Computed values

scalar-relativistic r2SCAN gives a single gas-phase pair of neutral Ca and Pt atoms (lowest-energy state found, zero impact parameter, as a function of c.m. collision energy) (remark: not checked against measurements; lacks spin-orbit coupling, which matters here) a distance of closest approach (at 1 eV) of 1.693 Å, a distance of closest approach (at 3 eV) of 1.634 Å, a distance of closest approach (at 10 eV) of 1.500 Å, a distance of closest approach (at 30 eV) of 1.317 Å and a distance of closest approach (at 100 eV) of 1.075 Å.
scalar-relativistic Hartree-Fock gives an isolated pair of neutral Si and Ag atoms (lowest electronic state found, head-on collision, by centre-of-mass energy) (remark: not checked against measurements) a distance of closest approach (at 1 eV) of 1.956 Å, a distance of closest approach (at 3 eV) of 1.782 Å, a distance of closest approach (at 10 eV) of 1.524 Å, a distance of closest approach (at 30 eV) of 1.269 Å, a distance of closest approach (at 100 eV) of 1.008 Å and a distance of closest approach (at 300 eV) of 0.781 Å.
scalar-relativistic ωB97M-V predicts that a single gas-phase pair of neutral Ru and Ag atoms (lowest-energy state found, zero impact parameter, as a function of c.m. collision energy) (remark: not checked against measurements) has a distance of closest approach (at 1 eV) of 2.026 Å, a distance of closest approach (at 3 eV) of 1.908 Å, a distance of closest approach (at 10 eV) of 1.693 Å, a distance of closest approach (at 30 eV) of 1.443 Å, a distance of closest approach (at 100 eV) of 1.164 Å and a distance of closest approach (at 300 eV) of 0.924 Å.
scalar-relativistic LDA predicts that an isolated pair of neutral K and Bi atoms (lowest electronic state found, head-on collision, by centre-of-mass energy) (remark: not checked against measurements) has a distance of closest approach (at 300 eV) of 0.896 Å, a distance of closest approach (at 1000 eV) of 0.643 Å and a distance of closest approach (at 3000 eV) of 0.450 Å.
scalar-relativistic PBE0 predicts that a single gas-phase pair of neutral Pd and Hg atoms (lowest-energy state found, zero impact parameter, as a function of c.m. collision energy) (remark: not checked against measurements) has a distance of closest approach (at 1000 eV) of 0.749 Å and a distance of closest approach (at 3000 eV) of 0.551 Å.
scalar-relativistic MP2 predicts that a single gas-phase pair of neutral Os and Pt atoms (lowest-energy state found, zero impact parameter, as a function of c.m. collision energy) (remark: not checked against measurements; lacks spin-orbit coupling, which matters here) has a distance of closest approach (at 30 eV) of 1.454 Å, a distance of closest approach (at 100 eV) of 1.228 Å and a distance of closest approach (at 300 eV) of 1.008 Å.
scalar-relativistic ωB97M-V predicts that a single gas-phase pair of neutral K and Co atoms (lowest-energy state found, zero impact parameter, as a function of c.m. collision energy) (remark: not checked against measurements) has a distance of closest approach (at 1 eV) of 1.951 Å, a distance of closest approach (at 3 eV) of 1.706 Å, a distance of closest approach (at 10 eV) of 1.413 Å, a distance of closest approach (at 30 eV) of 1.165 Å, a distance of closest approach (at 100 eV) of 0.900 Å and a distance of closest approach (at 300 eV) of 0.693 Å.
scalar-relativistic LDA predicts that a single gas-phase pair of neutral H and As atoms (lowest-energy state found, zero impact parameter, as a function of c.m. collision energy) (remark: not checked against measurements) has a distance of closest approach (at 1 eV) of 1.054 Å, a distance of closest approach (at 3 eV) of 0.991 Å, a distance of closest approach (at 10 eV) of 0.856 Å, a distance of closest approach (at 30 eV) of 0.676 Å, a distance of closest approach (at 100 eV) of 0.4533 Å and a distance of closest approach (at 300 eV) of 0.2918 Å.
scalar-relativistic MP2 predicts that a single gas-phase pair of neutral Li and Te atoms (lowest-energy state found, zero impact parameter, as a function of c.m. collision energy) (remark: not checked against measurements) has a distance of closest approach (at 1000 eV) of 0.337 Å and a distance of closest approach (at 3000 eV) of 0.2042 Å.
scalar-relativistic Hartree-Fock predicts that a single gas-phase pair of neutral Xe and Ta atoms (lowest-energy state found, zero impact parameter, as a function of c.m. collision energy) (remark: not checked against measurements; lacks spin-orbit coupling, which matters here) has a distance of closest approach (at 1 eV) of 2.681 Å, a distance of closest approach (at 3 eV) of 2.315 Å, a distance of closest approach (at 10 eV) of 1.961 Å, a distance of closest approach (at 30 eV) of 1.643 Å and a distance of closest approach (at 100 eV) of 1.305 Å.
scalar-relativistic r2SCAN gives a single gas-phase pair of neutral Ne and V atoms (lowest-energy state found, zero impact parameter, as a function of c.m. collision energy) (remark: not checked against measurements) a distance of closest approach (at 300 eV) of 0.587 Å, a distance of closest approach (at 1000 eV) of 0.4003 Å and a distance of closest approach (at 3000 eV) of 0.2474 Å.
scalar-relativistic PBE0 gives a single gas-phase pair of neutral Cl and Ca atoms (lowest-energy state found, zero impact parameter, as a function of c.m. collision energy) (remark: not checked against measurements) a distance of closest approach (at 1000 eV) of 0.4582 Å and a distance of closest approach (at 3000 eV) of 0.2972 Å.
scalar-relativistic PBE0 predicts that a single gas-phase pair of neutral As and Ag atoms (lowest-energy state found, zero impact parameter, as a function of c.m. collision energy) (remark: not checked against measurements) has a distance of closest approach (at 1000 eV) of 0.638 Å and a distance of closest approach (at 3000 eV) of 0.4599 Å.
scalar-relativistic CCSD(T) predicts that a single gas-phase pair of neutral S and Cu atoms (lowest-energy state found, zero impact parameter, as a function of c.m. collision energy) (remark: not checked against measurements) has a distance of closest approach (at 1 eV) of 1.566 Å, a distance of closest approach (at 3 eV) of 1.493 Å, a distance of closest approach (at 10 eV) of 1.340 Å, a distance of closest approach (at 30 eV) of 1.136 Å, a distance of closest approach (at 100 eV) of 0.885 Å and a distance of closest approach (at 300 eV) of 0.687 Å.
scalar-relativistic ωB97M-V predicts that a single gas-phase pair of neutral As and Cd atoms (lowest-energy state found, zero impact parameter, as a function of c.m. collision energy) (remark: not checked against measurements) has a distance of closest approach (at 1 eV) of 2.139 Å, a distance of closest approach (at 3 eV) of 1.918 Å, a distance of closest approach (at 10 eV) of 1.656 Å, a distance of closest approach (at 30 eV) of 1.399 Å, a distance of closest approach (at 100 eV) of 1.125 Å and a distance of closest approach (at 300 eV) of 0.894 Å.
scalar-relativistic PBE0 predicts that an isolated pair of neutral C and Ni atoms (lowest electronic state found, head-on collision, by centre-of-mass energy) (remark: not checked against measurements) has a distance of closest approach (at 1000 eV) of 0.3419 Å and a distance of closest approach (at 3000 eV) of 0.2119 Å.
scalar-relativistic r2SCAN predicts that a single gas-phase pair of neutral B and Sr atoms (lowest-energy state found, zero impact parameter, as a function of c.m. collision energy) (remark: not checked against measurements) has a distance of closest approach (at 1 eV) of 1.825 Å, a distance of closest approach (at 3 eV) of 1.644 Å, a distance of closest approach (at 10 eV) of 1.346 Å, a distance of closest approach (at 30 eV) of 1.082 Å, a distance of closest approach (at 100 eV) of 0.815 Å and a distance of closest approach (at 300 eV) of 0.575 Å.
scalar-relativistic PBE0 gives an isolated pair of neutral Sn and Ba atoms (lowest electronic state found, head-on collision, by centre-of-mass energy) (remark: not checked against measurements) a distance of closest approach (at 1000 eV) of 0.742 Å and a distance of closest approach (at 3000 eV) of 0.534 Å.
scalar-relativistic LDA predicts that an isolated pair of neutral Mg and Ba atoms (lowest electronic state found, head-on collision, by centre-of-mass energy) (remark: not checked against measurements) has a distance of closest approach (at 1000 eV) of 0.539 Å and a distance of closest approach (at 3000 eV) of 0.3615 Å.
scalar-relativistic LDA predicts that a single gas-phase pair of neutral Rb and Te atoms (lowest-energy state found, zero impact parameter, as a function of c.m. collision energy) (remark: not checked against measurements) has a distance of closest approach (at 1000 eV) of 0.693 Å and a distance of closest approach (at 3000 eV) of 0.4866 Å.
scalar-relativistic ωB97M-V gives a single gas-phase pair of neutral He and Sc atoms (lowest-energy state found, zero impact parameter, as a function of c.m. collision energy) (remark: not checked against measurements) a distance of closest approach (at 1000 eV) of 0.2064 Å and a distance of closest approach (at 3000 eV) of 0.1055 Å.
scalar-relativistic MP2 predicts that a single gas-phase pair of neutral Al and S atoms (lowest-energy state found, zero impact parameter, as a function of c.m. collision energy) (remark: not checked against measurements) has a distance of closest approach (at 1000 eV) of 0.4035 Å and a distance of closest approach (at 3000 eV) of 0.2437 Å.
scalar-relativistic PBE0 gives a single gas-phase pair of neutral Ni and Se atoms (lowest-energy state found, zero impact parameter, as a function of c.m. collision energy) (remark: not checked against measurements) a distance of closest approach (at 1 eV) of 1.624 Å, a distance of closest approach (at 3 eV) of 1.556 Å, a distance of closest approach (at 10 eV) of 1.416 Å, a distance of closest approach (at 30 eV) of 1.228 Å, a distance of closest approach (at 100 eV) of 0.994 Å and a distance of closest approach (at 300 eV) of 0.790 Å.
scalar-relativistic r2SCAN predicts that an isolated pair of neutral C and Br atoms (lowest electronic state found, head-on collision, by centre-of-mass energy) (remark: not checked against measurements) has a distance of closest approach (at 1 eV) of 1.375 Å, a distance of closest approach (at 3 eV) of 1.321 Å, a distance of closest approach (at 10 eV) of 1.202 Å, a distance of closest approach (at 30 eV) of 1.037 Å, a distance of closest approach (at 100 eV) of 0.808 Å and a distance of closest approach (at 300 eV) of 0.578 Å.